Computed values

1. Al2CuNiRu (I4mm), (110)-oriented surface, 4.2 Å film: HSE06 density of electronic states g(E) within roughly 0.2 eV on either side of the Fermi level 0.361 states/eV per atom
2. EuHg3 (P63/mmc), (0001) surface, 7.6 Å film: r2SCAN (remark: not the ground state; doubtful) density of electronic states g(E) within roughly 0.2 eV on either side of the Fermi level 0.712 states/eV per atom
3. Sc5Sb4S (I4/mmm), (100)-oriented surface, 8.1 Å film: r2SCAN+D3(BJ)-ATM+SOC density of electronic states g(E) within roughly 0.2 eV on either side of the Fermi level 0.416 states/eV per atom
4. Rh3Hf2Y (P4/mmm): r2SCAN density of electronic states g(E) within roughly 0.2 eV on either side of the Fermi level 0.737 states/eV per atom
5. AlMn5Nb4 (P4/mmm), (110)-oriented surface, 6.4 Å film: HSE06 density of electronic states g(E) within roughly 0.2 eV on either side of the Fermi level 0.446 states/eV per atom, electron spin polarization in an energy window around E_F -11.96 %, largest local magnetic moment (spin contribution) 3.641 μ_B
6. NiPdPt2Fe2 (Cm), (010)-oriented surface, 3.8 Å film: r2SCAN density of electronic states g(E) within roughly 0.2 eV on either side of the Fermi level 0.716 states/eV per atom, electron spin polarization in an energy window around E_F -54.81 %, largest local magnetic moment (spin contribution) 3.546 μ_B
7. GaPdY2 (P4/mmm), (110)-oriented surface, 4.9 Å film: PBEsol (remark: doubtful) density of electronic states g(E) within roughly 0.2 eV on either side of the Fermi level 1.369 states/eV per atom
8. FeAs, (001)-oriented slab, about 9 Å thick: r2SCAN (remark: not the ground state) density of electronic states g(E) within roughly 0.2 eV on either side of the Fermi level 0.579 states/eV per atom, electron spin polarization in an energy window around E_F -23.69 %, largest local magnetic moment (spin contribution) 2.487 μ_B
9. HfCu2 (P6/mmm), (11-20) surface, 12.7 Å film: HSE03 density of electronic states g(E) within roughly 0.2 eV on either side of the Fermi level 0.504 states/eV per atom
10. NiZrGe (P63mc), (10-10)-oriented surface, 3.5 Å film: r2SCAN density of electronic states g(E) within roughly 0.2 eV on either side of the Fermi level 1.511 states/eV per atom
11. Z-phase CrNbN: r2SCAN density of electronic states g(E) within roughly 0.2 eV on either side of the Fermi level 0.373 states/eV per atom
12. Ti2Ta2Zn (Fmmm), (100) surface, 5.2 Å film: r2SCAN density of electronic states g(E) within roughly 0.2 eV on either side of the Fermi level 1.201 states/eV per atom
13. Ga4Au2Sc3 (C2/m): HSE12s density of electronic states g(E) within roughly 0.2 eV on either side of the Fermi level 0.358 states/eV per atom
14. Mg2PdSn2 (I41/amd), (001) surface, 19.6 Å film: HSE06 density of electronic states g(E) within roughly 0.2 eV on either side of the Fermi level 0.280 states/eV per atom
15. Pt2Sc2Mg (P4/mbm): HSE06 (remark: doubtful) density of electronic states g(E) within roughly 0.2 eV on either side of the Fermi level 0.517 states/eV per atom
16. CoCr2B2 (P4/mbm), (101)-oriented surface, 9.1 Å film: r2SCAN density of electronic states g(E) within roughly 0.2 eV on either side of the Fermi level 0.534 states/eV per atom, electron spin polarization in an energy window around E_F 47.44 %
17. ω-Ti, (10-11)-oriented surface, 6.8 Å film: r2SCAN+rVV10 density of electronic states g(E) within roughly 0.2 eV on either side of the Fermi level 1.611 states/eV per atom
18. FeNi, (110)-oriented slab, about 10 Å thick ({110} on the underlying cubic axes), with Co for the outermost Fe: vdW-DF-cx density of electronic states g(E) within roughly 0.2 eV on either side of the Fermi level 1.134 states/eV per atom, electron spin polarization in an energy window around E_F -70.46 %, largest local magnetic moment (spin contribution) 2.614 μ_B
19. GaInPd2Ca (P4/nmm): HSEsol density of electronic states g(E) within roughly 0.2 eV on either side of the Fermi level 0.404 states/eV per atom
20. ordered SrMg0.5Zn0.5 (P4/mmm), (110)-oriented surface, 5.5 Å film: r2SCAN+SOC (remark: doubtful) density of electronic states g(E) within roughly 0.2 eV on either side of the Fermi level 0.879 states/eV per atom
21. AuPd2RhMg4 (R-3m), (11-20)-oriented surface, 6.7 Å film: r2SCAN (remark: doubtful) density of electronic states g(E) within roughly 0.2 eV on either side of the Fermi level 0.415 states/eV per atom
22. NiPdCo3 (Cmcm), (001)-oriented surface, 4.0 Å film: PBEsol density of electronic states g(E) within roughly 0.2 eV on either side of the Fermi level 0.959 states/eV per atom, electron spin polarization in an energy window around E_F -65.74 %, largest local magnetic moment (spin contribution) 1.913 μ_B
23. Nb2Ta8Zr, (001)-oriented slab, about 7 Å thick (on the ordered crystal's own axes), with W for the outermost Ta: HSE06 density of electronic states g(E) within roughly 0.2 eV on either side of the Fermi level 0.738 states/eV per atom
24. Au7Pd5, (100)-oriented slab, about 13 Å thick ({10-12} on the underlying hexagonal axes), with Ag for the outermost Au: HSE06 density of electronic states g(E) within roughly 0.2 eV on either side of the Fermi level 0.293 states/eV per atom